Calculated properties

Crystal	System	Method	Remark	Result
pristine Mo(110)	ordered monolayer of the thiol C2H6S (R-SH → RS* + ½ H2, R = ethyl)	rev-vdW-DF2	this kind of calculation missed its lab check	packing density with the lowest energy per molecule among 3.58, 4.09 and 4.77 3.58 molecules/nm²
HfCp(NMe2)3 adsorbed on bare C54-TiSi2(001)	adsorbed as the whole molecule, 0.64 per square nanometre	optB88-vdW	not checked against measurements; partly dissociated, with a bond stretched by over 18%; the thin slab distorts; the surface is metastable, as it has a lower form	ΔE_ads (negative means binding) -1.87 eV
entrance-channel complex of the gas-phase Co(CO)3 + N2H4 → Co(NH2)2(CO)3 oxidative addition	multiplicity = 2	PW6B95-D3(BJ)//ωB97X-D3(BJ)	not checked against measurements	ΔH_298 with respect to the isolated reactants -63.2 kJ/mol
gas-phase dissociative ionization e⁻ + MeOCH2CH2OMe → CH3OCH2CH2O⁺ (as loosely held pieces) + CH3 + 2 e⁻	parent molecule: 1,2-dimethoxyethane	ωB97M-V//ωB97X-D3(BJ)	-	0 K thermochemical threshold energy 9.15 eV